DFT results

Ga4AlInN6 (space group Cmmm) by GW (G0W0@r2SCAN) → theoretical band gap 1.36 eV
C7H9N (space group C2/c), at 6 GPa by HSE06+D3 (remark: without LO-TO splitting) → highest phonon wavenumber at q = 0 (without LO–TO splitting) 3236 cm-1
Cu3Mg (space group Pm-3m) by HSE03 (remark: doubtful) → mean carrier speed at the Fermi energy 13.31 10⁵ m/s
Kr (space group Im-3m), at 2 GPa by TASK → me* 0.44 m_e; vs experiment: Kr (solid, Fm-3m) at ambient pressure: electron mass = 0.5 m_e (from Wannier series of methyl iodide impurity, impurity absorption spectra)
Ba6SnO8 (space group Fm-3m) by LDA (VWN) → theoretical band gap 1.41 eV
Hg5ZnSe5Te (space group P3), (0001) in-plane biaxial strain of +3%, no out-of-plane cell relaxation by GGA-PBEsol → energy relative to the unstrained structure 15.99 meV per atom, mean biaxial stress (tension positive) 3.006 GPa
UCu2P2O10 (space group C2/m), +1% biaxial strain in the (010) plane by HSE03 → net magnetic moment μ 0.00 μ_B/atom
HgMg3S3Te (space group R3m) by r²SCAN → mean atomic volume 25.7 A^3/atom
Ir2CuAl4 (space group R-3m) by r²SCAN → lattice parameter along the a axis 4.212 Å, cell length c 19.97 Å, mass density 9.029 g/cm³, mean nearest-neighbor separation 2.503 Å
Ta4MoSi3 (space group I4/mcm) by r²SCAN → formation energy -0.58 eV/atom
NpAu2Ge2 (space group I4/mmm), +0.75% uniaxial strain parallel to [100] by GGA-PBEsol (remark: not the ground state) → net magnetic moment μ 0.82 μ_B/atom
YCoZn4 (space group F-43m), at 5 GPa by r²SCAN → theoretical band gap 0.33 eV
NbWCo8 (space group P4/m) by r²SCAN → formation energy 0.05 eV/atom
RhCu7 (space group Fm-3m), +1% biaxial strain parallel to (001) by LDA → mean atomic volume 11.3 A^3/atom
CsRhSe2 (space group R-3m) by rSCAN (remark: doubtful: it includes the strain energy of another functional's geometry) → formation energy -0.78 eV/atom
BaNiO3 (space group P63mc), +2% biaxial strain in the (10-10) plane by HSE → theoretical smallest valence-to-conduction band gap at the same k-point 3.172 eV